With r2SCAN+D3(BJ)-ATM, we obtain for 2H-S2Ta [P6_3/mmc, hexagonal] (+1.5% [11-20] uniaxial strain) an electronic density of states near the Fermi level (within about 0.2 eV) of 0.772 states/eV per atom, a strain energy of 2.429 meV/atom and a uniaxial normal stress (compression negative) of 2.641 GPa.
Calculations on orthorhombic CNNb3Ta [Imm2, orthorhombic] with HSE06 yield an electronic density of states near the Fermi level (within about 0.2 eV) of 0.615 states/eV per atom.
With AM05, we obtain for ZrAu5Sb [P4/mmm] an electronic density of states near the Fermi level (within about 0.2 eV) of 0.531 states/eV per atom.
With r²SCAN, we obtain for tetragonal AsBaMn2N [I4mm, tetragonal] an electronic density of states near the Fermi level (within about 0.2 eV) of 0.527 states/eV per atom, a degree of spin polarisation around EF of 15.14 % and a highest spin magnetic moment among all atomic sites of 1.807 μ_B.
With rVV10, we obtain for orthorhombic Mo5Ta [Cmmm, orthorhombic] (under 10 GPa pressure) an electronic density of states near the Fermi level (within about 0.2 eV) of 0.497 states/eV per atom.
With BLYP, we obtain for tetragonal BPd [I4/mmm, tetragonal] an electronic density of states near the Fermi level (within about 0.2 eV) of 0.311 states/eV per atom and a mean magnitude of the group velocity on the Fermi surface of 4.496 10⁵ m/s.
With optB88-vdW, we obtain for Nb3VZn2C2 [P3m1] an electronic density of states near the Fermi level (within about 0.2 eV) of 0.481 states/eV per atom.
Calculations on B2 FeSi (under 3 GPa pressure) with HSE06 (remark: doubtful: the average over energy may be far from the value at the Fermi level itself, and can even change the other way) yield an electronic density of states near the Fermi level (within about 0.2 eV) of 0.041 states/eV per atom.
Calculations on Ir2Si [I4/mmm] (on the lattice of Pt2Si) with HSEsol yield an electronic density of states near the Fermi level (within about 0.2 eV) of 0.574 states/eV per atom and a mean magnitude of the group velocity on the Fermi surface of 8.529 10⁵ m/s.
With LDA (VWN), we obtain for tetragonal AgEuFSe [P4/nmm, tetragonal] an electronic density of states near the Fermi level (within about 0.2 eV) of 2.582 states/eV per atom, a degree of spin polarisation around EF of 98.72 % and a highest spin magnetic moment among all atomic sites of 6.740 μ_B.
Calculations on trigonal HfS3TeZr [P3m1, trigonal] with HSE06 yield an electronic density of states near the Fermi level (within about 0.2 eV) of 0.167 states/eV per atom.
With AM05, we obtain for tetragonal Mn4NiPd3 [P4/mmm, tetragonal] an electronic density of states near the Fermi level (within about 0.2 eV) of 0.460 states/eV per atom, a degree of spin polarisation around EF of -37.96 % and a highest spin magnetic moment among all atomic sites of 3.889 μ_B.
Calculations on hexagonal Al3AuSi2Zr3 [P-62m, hexagonal] with r²SCAN yield an electronic density of states near the Fermi level (within about 0.2 eV) of 0.540 states/eV per atom.
With GGA-PBEsol, we obtain for full-Heusler Ni2ScSn an electronic density of states near the Fermi level (within about 0.2 eV) of 0.635 states/eV per atom, a mean magnitude of the group velocity on the Fermi surface of 3.766 10⁵ m/s, a direction-averaged ωp of 3.937 eV and a direction-averaged ρλ of 12.60 10⁻¹⁶ Ω m².
With HSE06, we obtain for FeB-type HfSi [Pnma] an electronic density of states near the Fermi level (within about 0.2 eV) of 0.132 states/eV per atom.
With HISS, we obtain for tetragonal Au3Pt [P4/mmm, tetragonal] an electronic density of states near the Fermi level (within about 0.2 eV) of 0.291 states/eV per atom and a mean magnitude of the group velocity on the Fermi surface of 11.23 10⁵ m/s.
With r²SCAN, we obtain for B2 LaMg [Pm-3m, cubic] an electronic density of states near the Fermi level (within about 0.2 eV) of 1.034 states/eV per atom, a mean magnitude of the group velocity on the Fermi surface of 3.514 10⁵ m/s, a Hill-averaged shear modulus GH of 20.99 GPa, a Young's modulus E in the Hill approximation of 52.34 GPa, an elastic stiffness coefficient c11 of 46.36 GPa and an elastic stiffness coefficient c12 of 28.53 GPa.
With HSE06, we obtain for tetragonal AlMoNbW [P4mm, tetragonal] (lattice fixed to that of TiNbMoAl) an electronic density of states near the Fermi level (within about 0.2 eV) of 0.642 states/eV per atom and a mean magnitude of the group velocity on the Fermi surface of 3.281 10⁵ m/s.
With optB86b-vdW, we obtain for Ta3ZrW2 [P4/mmm] (on the lattice of Ta3NbW2) an electronic density of states near the Fermi level (within about 0.2 eV) of 0.959 states/eV per atom.
Calculations on LuRhPtAu [Pmmm] with GGA-PBEsol yield an electronic density of states near the Fermi level (within about 0.2 eV) of 0.789 states/eV per atom, a mean magnitude of the group velocity on the Fermi surface of 3.334 10⁵ m/s, a Hill-averaged shear modulus GH of 82.64 GPa, a Young's modulus E in the Hill approximation of 215.7 GPa, a Poisson's ratio (Voigt–Reuss–Hill average) of 0.305 and a longitudinal wave speed cL in a polycrystal of 4.179 km/s.
Calculations on tetragonal LaPtSi [I4_1md, tetragonal] ((001)-plane biaxial strain: -0.5%) with r2SCAN+SOC yield an electronic density of states near the Fermi level (within about 0.2 eV) of 0.581 states/eV per atom, a strain energy of 0.553 meV/atom and an average of the two in-plane principal stresses (tension taken as positive) of -0.811 GPa.
Calculations on eta-AuSn4 [Ccce, orthorhombic] (-0.8% [001] uniaxial strain) with r2SCAN+SOC yield an electronic density of states near the Fermi level (within about 0.2 eV) of 0.411 states/eV per atom, a strain energy of 0.370 meV/atom and a uniaxial normal stress (compression negative) of -0.588 GPa.
With r²SCAN, we obtain for tetragonal Ca2GaInN2 [P4mm, tetragonal] (under 6 GPa pressure) an electronic density of states near the Fermi level (within about 0.2 eV) of 0.126 states/eV per atom.
Calculations on tetragonal BiTiZr [I4/mmm, tetragonal] with WC yield an electronic density of states near the Fermi level (within about 0.2 eV) of 1.133 states/eV per atom.